an extra N atom in amorphous Ir45Ta55, in one cell, at the highest saddle of the easiest endless path, with nearby atoms Ta 1.93, Ir 1.97, Ta 2.16, Ta 2.22 Å away, without zero-point energy by PBEsol on rescaled r²SCAN geometries (remark: not checked against measurements; for H in metallic glasses such barriers are mostly above the measured ones; a learned potential made the glass) -> activation energy of permeability (per atom, from N2 gas) 0.22 eV, activation energy of the diffusion coefficient 3.13 eV
thermal ALD of Ni2Si on Ni-terminated δ-Ni2Si(100) (axes b < a < c) from Ni(iPr-dad)2, then SiH2Cl2, doses: 10 Pa for 2 s then 100 Pa for 10 s, with 5 s purges, iPr-dad: 1,4-diisopropyl-1,4-diazabutadiene by a mean-field microkinetic model on r²SCAN+rVV10//rev-vdW-DF2 (worse than guessing on published processes) (remark: this model missed its lab check; growth from the precursor alone may be false; the model has no sink for the precursor's carbon, so any that stays limits growth; some by-products' volatility is assumed; no growth of Ni2Si, with solid SiC favoured; that may be false, as this functional puts deposition too far uphill) -> net Ni gain per ALD cycle at a substrate temperature of 100 °C 0.00 atoms/nm², net Si gain per ALD cycle at a substrate temperature of 100 °C 0.00 atoms/nm²